First-principles data

compound & symmetry & system & method & remark & result \\
\hline
Ni₈Si₂P & C2/m & (11-2) slab, without spin polarization & r2SCAN meta-GGA & - & work function 4.9 eV \\
Sc3Mg3Pt2 & P4/mmm & neutral Mg vacancy & r2SCAN meta-GGA & - & change of the net moment by a vacancy 0.00 μB \\
BaAuGa & P2₁3 & (100) slab & r2SCAN meta-GGA & - & surface energy 0.8 J/m2 \\
NaFe(SO4)F & C2/c & - & r2SCAN+U & - & volume 12 Å³/atom \\
ScTiO & P4/nmm & without spin polarization & r2SCAN meta-GGA & - & density 4.55 g/cm³; cohesive energy 5.95 eV/atom; states at Fermi level 0.685 per eV per atom \\
half-Heusler CePtBi & - & - & r2SCAN meta-GGA & - & computed least direct gap 0.13 eV; computed band gap with spin-orbit coupling 0.13 eV \\
Fe₃Al₄ & I4/mmm & - & r2SCAN meta-GGA & - & volume 13 Å³/atom \\
Sr₆Nb₇O₂₁ & R-3 & - & r2SCAN meta-GGA & - & bulk modulus 194 GPa \\
Sc₄BiS₂ & Cmcm & (130) slab & r2SCAN meta-GGA & - & surface energy 0.7 J/m2 \\
La₆CoSn₂ & Fm-3m & - & r2SCAN meta-GGA & - & mean energy of a set of vacancies 1.23 eV \\
NaBiGeTe₃ & P3m1 & - & r2SCAN+rVV10 & - & density 6.25 g/cm³; energy above competing phases 32 meV/atom; cohesive energy 2.96 eV/atom \\
LuNiP & P6₃/mmc & - & r2SCAN meta-GGA & - & formation energy -1.3 eV/atom \\
Pt₅Te₄ & P2₁/c & interstitial N (Nᵢ) & r2SCAN meta-GGA & - & binding energy of one added N atom -3.35 eV; volume that one added N atom takes up 12.4 Å³; change of the cell's net moment with one N atom added 0.00 μB \\
Sr₃CoN₃ & P6₃/m & (10-11) slab & r2SCAN meta-GGA & - & surface energy 0.9 J/m2 \\
YRh₂Si & P6₃/mmc & (10-10) slab & r2SCAN+rVV10 & - & work function 3.9 eV \\
V₅O₁₂ & P2₁/c & element: V & PBEsol+U+V (U and V by linear response) & - & largest moment of an atom by PBEsol+U+V 0.76 μB \\
Hf₄SiN₃ & P6₃/mmc & - & r2SCAN meta-GGA & - & bulk modulus 224 GPa \\
YTaB₄ & P6/mmm & - & r2SCAN, harmonic & - & lowest optical phonon at Γ (negative if imaginary) by r2SCAN 170 cm⁻¹; highest phonon at Γ without the LO shift by r2SCAN 775 cm⁻¹; lowest phonon among the waves that double the cell (negative if imaginary) by r2SCAN 93 cm⁻¹; most imaginary phonon (negative, or 0 if there is none) by r2SCAN 0 cm⁻¹; top of the phonon spectrum by r2SCAN 795 cm⁻¹; mean phonon frequency by r2SCAN 470 cm⁻¹ \\
ordered Bi₂Te₂.₅S₀.₅ & R-3m & - & r2SCAN meta-GGA & - & electronic permittivity by r2SCAN 20.97 \\
Sc₂AsS & R-3m & (10-14) slab & r2SCAN meta-GGA & - & adsorption energy of whole NH3 in r2SCAN -0.94 eV \\
LaMg3 & Fm-3m & - & r2SCAN meta-GGA & - & magnetic moment 0.0 μB/atom \\
Ni3PdSn4 & P21/m & (001) surface & r2SCAN meta-GGA & on (001), O next to Sn, H to Ni and Pd & barrier to splitting adsorbed H2O in r2SCAN 0.77 eV; barrier to splitting gaseous H2O in r2SCAN 0.46 eV; energy of H2O's fragments side by side in r2SCAN -0.55 eV; transition-state energy for splitting H2O in r2SCAN 0.461 eV \\
ZrMn4Al8 & I4/mmm & double counting: fixed, kelvin: 600, wavelength: 633 & r2SCAN+DMFT at 600 K with a fixed double counting & - & paramagnet's gap in DMFT's optics 0.0 eV; reflectance at 633 nm by DMFT 51 %; weight of the conductivity under 0.5 eV by DMFT, as a share of the bands' 104 % \\
Cd3ZnTe4 & P-43m & - & r2SCAN+rVV10 & - & volume 33 Å³/atom \\